DFT results

At the PBE0-D3(BJ)//ωB97X-D3(BJ) level, the gas-phase protolysis SiH(CH3)3 + HI → SiHI(CH3)2 + CH4 shows a reaction enthalpy at 298 K of -96.0 kJ/mol.
At the PBE0-D3(BJ)//ωB97X-D3(BJ) level, the gas-phase reaction Hf(CH3O)(MeCp)2(CH3) + cyclo[OSiH2OSiH2] → Hf(OSiH2OSiH2OCH3)(MeCp)2(CH3) (second reactant: a molecular model of a siloxane ring of two Si; surface modeled: silica) (remark: not checked against measurements) shows a reaction enthalpy at 298 K of -163.4 kJ/mol.
At the ωB97M-V//PBE0-D3(BJ) level, the gas-phase reaction cyclo[C(CH(CH3)2)CH2CH2CH(CH3)CH2CH] → cyclo[C(CH(CH3)2)CH2CH2CH(CH3)CHCH] + H (remark: not checked against measurements) shows a reaction enthalpy at 298 K of 349.3 kJ/mol.
According to CCSD(T)//ωB97X-D3(BJ), the gas-phase reaction InF3 + HI → InF2I + HF has a reaction enthalpy at 298 K of -98.0 kJ/mol.
At the PBE0-D3(BJ) level, the gas-phase reaction ZrCl3(NiPr2) → ZrCl3(NHiPr) + propene (remark: not checked against measurements) shows a reaction enthalpy at 298 K of 89.7 kJ/mol and a reaction entropy at 298 K and 1 bar of 197 J/(mol K).
At the ωB97M-V//ωB97X-D3(BJ) level, the gas-phase ligand-exchange reaction WF6 + Si2H6 → WHF5 + SiH3SiH2F (remark: not checked against measurements) shows a reaction enthalpy at 298 K of 52.5 kJ/mol, a Gibbs energy of reaction at 100 °C and 1 bar of 33.0 kJ/mol, a Gibbs energy of reaction at 200 °C and 1 bar of 28.5 kJ/mol, a Gibbs energy of reaction at 300 °C and 1 bar of 24.2 kJ/mol and a Gibbs energy of reaction at 400 °C and 1 bar of 19.9 kJ/mol.
According to PBE0-D3(BJ), the gas-phase reaction MoH6 + H2O → MoH5(OH) + H2 (remark: not checked against measurements) has a reaction enthalpy at 298 K of -146.8 kJ/mol and a reaction entropy at 298 K and 1 bar of -10 J/(mol K).
At the PW6B95-D3(BJ)//ωB97X-D3(BJ) level, the gas-phase reaction CH3CH2OH + cyclo[OSiH2OSiH2OSiH2] → CH3CH2OSiH2OSiH2OSiH2OH (second reactant: a molecular model of a siloxane ring of three Si; surface modeled: silica) (remark: not checked against measurements) shows a reaction enthalpy at 298 K of -28.1 kJ/mol.
According to ωB97M-V//PBE0-D3(BJ), the gas-phase reaction GeCl3(OtBu) → GeCl3(OH) + Me2C=CH2 (remark: not checked against measurements) has a reaction enthalpy at 298 K of 65.6 kJ/mol, a Gibbs energy of reaction at 298 K and 1 bar of 9 kJ/mol, a Gibbs energy of reaction at 500 K and 1 bar of -31 kJ/mol and a Gibbs energy of reaction at 700 K and 1 bar of -71 kJ/mol.
At the ωB97M(2)//PBE0-D3(BJ) level, the gas-phase reaction Ni(acac)2 + HF → NiF(acac) + Hacac (acac: acetylacetonato) (remark: not checked against measurements; a ground state's spin is unsure) shows a reaction enthalpy at 298 K of 122.2 kJ/mol.
According to PBE0-D3(BJ), the gas-phase reaction SiMe3(NHSiMe3) + HF → SiMe3F + SiMe3(NH2) (remark: not checked against measurements) has a reaction enthalpy at 298 K of -73.8 kJ/mol and a reaction entropy at 298 K and 1 bar of 34 J/(mol K).
According to PBE0-D3(BJ), the gas-phase reaction GeH3(NHtBu) → GeH3(NH2) + Me2C=CH2 (remark: not checked against measurements) has a reaction enthalpy at 298 K of 68.0 kJ/mol and a reaction entropy at 298 K and 1 bar of 176 J/(mol K).
At the ωB97M-V//ωB97X-D3(BJ) level, MoO2Br2 + H2 → MoH(O)(OH)Br2 (addition, gas phase) (remark: not checked against measurements) shows a reaction enthalpy at 298 K of 38.7 kJ/mol, a Gibbs energy of reaction at 100 °C and 1 bar of 78.8 kJ/mol, a Gibbs energy of reaction at 200 °C and 1 bar of 90.2 kJ/mol, a Gibbs energy of reaction at 300 °C and 1 bar of 101.8 kJ/mol and a Gibbs energy of reaction at 400 °C and 1 bar of 113.4 kJ/mol.
According to CCSD(T)//PBE0-D3(BJ), the gas-phase reaction GeCl3(NHEt) → GeHCl3 + HN=CHMe (remark: not checked against measurements) has a reaction enthalpy at 298 K of 112.0 kJ/mol.
According to CCSD(T)//PBE0-D3(BJ), the gas-phase reaction AlMe2(NHtBu) → AlMe2(NH2) + Me2C=CH2 (remark: not checked against measurements) has a reaction enthalpy at 298 K of 56.9 kJ/mol.
At the PW6B95-D3(BJ)//ωB97X-D3(BJ) level, the gas-phase abstraction Ru(EtCp)2 + H → Ru(cyclo[C(CH2CH2)CHCHCHCH])(EtCp) + H2 (remark: the same calculation in ωB97M-V missed its lab check on transition metals' reaction enthalpies) shows a reaction enthalpy at 298 K of -13.6 kJ/mol.
At the ωB97M-V//PBE0-D3(BJ) level, the gas-phase reaction Zn(iPr-amd)(C2H5) → Zn(C2H5) + iPr-amd (iPr-amd: N,N'-diisopropylacetamidinate) (remark: not checked against measurements) shows a reaction enthalpy at 298 K of 359.9 kJ/mol.
According to CCSD(T)//ωB97X-D3(BJ), the gas-phase reaction RhCl3 + HCOOH → Rh(HCOO)Cl2 + HCl (remark: the same calculation in ωB97M-V missed its lab check on transition metals' reaction enthalpies; a ground state's spin is unsure; a large T1 diagnostic) has a reaction enthalpy at 298 K of -21.6 kJ/mol.
According to r²SCAN-D4//PBE0-D3(BJ), the gas-phase reaction Hf(OMe)4 + H2S → Hf(OMe)3(SH) + MeOH (remark: not checked against measurements) has a reaction enthalpy at 298 K of 32.3 kJ/mol.
At the CCSD(T)//ωB97X-D3(BJ) level, the gas-phase reaction IrH(CO)4 + HCOOH → Ir(HCOO)(CO)4 + H2 (remark: the same calculation in ωB97M-V missed its lab check on transition metals' reaction enthalpies) shows a reaction enthalpy at 298 K of 55.7 kJ/mol.
According to PBE0-D3(BJ)//ωB97X-D3(BJ), the gas-phase ligand exchange Zn(C2H5)2 + AlI3 → Zn(C2H5)I + Al(C2H5)I2 (remark: not checked against measurements) has a reaction enthalpy at 298 K of -52.7 kJ/mol.
According to PBE0-D3(BJ), the gas-phase reaction Al(CH3CH(CH2)CH3)F2 → Al(CH3)F2 + CH3CHCH2 (remark: the same calculation in ωB97M-V missed its lab check) has a reaction enthalpy at 298 K of 89.8 kJ/mol and a reaction entropy at 298 K and 1 bar of 185 J/(mol K).
At the r²SCAN-D4//PBE0-D3(BJ) level, the gas-phase reaction RuF4 → RuF3 + F (remark: not checked against measurements) shows a reaction enthalpy at 298 K of 388.5 kJ/mol.
At the PBE0-D3(BJ) level, the gas-phase reaction CH3CH2CH3 → C2H5 + CH3 shows a reaction enthalpy at 298 K of 362.5 kJ/mol and a reaction entropy at 298 K and 1 bar of 182 J/(mol K).
At the CCSD(T)//ωB97X-D3(BJ) level, gas-phase silyl group transfer between WOF4 and SiH4 producing WO(SiH3)F3 and HF (remark: not checked against measurements) shows a reaction enthalpy at 298 K of 124.2 kJ/mol.
At the ωB97M-V//ωB97X-D3(BJ) level, the gas-phase oxidative addition TaHCp2 + H2 → TaH3Cp2 (remark: this method missed its lab check on transition metals' reaction enthalpies; strong spin-orbit coupling is left out) shows a reaction enthalpy at 298 K of -117.4 kJ/mol, a Gibbs energy of reaction at 100 °C and 1 bar of -64.3 kJ/mol, a Gibbs energy of reaction at 200 °C and 1 bar of -49.7 kJ/mol, a Gibbs energy of reaction at 300 °C and 1 bar of -35.0 kJ/mol and a Gibbs energy of reaction at 400 °C and 1 bar of -20.2 kJ/mol.
At the r²SCAN-D4//ωB97X-D3(BJ) level, the gas-phase abstraction SiHCl3 + O → SiCl3 + OH shows a reaction enthalpy at 298 K of -70.0 kJ/mol.
According to PW6B95-D3(BJ)//ωB97X-D3(BJ), the gas-phase abstraction Ir(MeCp)(cod) + CH3 → Ir(cyclo[CH2CH2CHCHCH2CHCHCH])(MeCp) + CH4 (cod: 1,5-cyclooctadiene) (remark: the same calculation in ωB97M-V missed its lab check on transition metals' reaction enthalpies) has a reaction enthalpy at 298 K of -64.1 kJ/mol.
At the PW6B95-D3(BJ)//ωB97X-D3(BJ) level, the gas-phase reaction HfCpCl3 + SiF(OH)(OSiH3)2 → Hf(OSiF(OSiH3)2)CpCl2 + HCl (second reactant: a molecular model of a silanol beside a fluoride; surface modeled: silica) (remark: not checked against measurements) shows a reaction enthalpy at 298 K of -10.6 kJ/mol.
At the CCSD(T)//PBE0-D3(BJ) level, the gas-phase reaction Sc(OMe)3 → ScH(OMe)2 + HCHO (remark: not checked against measurements) shows a reaction enthalpy at 298 K of 267.7 kJ/mol.
At the ωB97M-V//ωB97X-D3(BJ) level, the gas-phase reaction HCl + Si(OCH3)(OSiH3)3 → Si(OH)(OSiH3)3 + CH3Cl (second reactant: a molecular model of a methoxy group; surface modeled: silica) (remark: not checked against measurements) shows a reaction enthalpy at 298 K of -21.9 kJ/mol, a Gibbs energy of reaction at 100 °C and 1 bar of -27.5 kJ/mol, a Gibbs energy of reaction at 200 °C and 1 bar of -29.6 kJ/mol, a Gibbs energy of reaction at 300 °C and 1 bar of -31.7 kJ/mol and a Gibbs energy of reaction at 400 °C and 1 bar of -33.9 kJ/mol.
At the ωB97M-V//ωB97X-D3(BJ) level, the gas-phase ligand-exchange reaction AlH(CH3)2 + AlI3 → AlH(CH3)I + Al(CH3)I2 (remark: not checked against measurements) shows a reaction enthalpy at 298 K of -26.3 kJ/mol, a Gibbs energy of reaction at 100 °C and 1 bar of -35.5 kJ/mol, a Gibbs energy of reaction at 200 °C and 1 bar of -38.3 kJ/mol, a Gibbs energy of reaction at 300 °C and 1 bar of -41.1 kJ/mol and a Gibbs energy of reaction at 400 °C and 1 bar of -44.0 kJ/mol.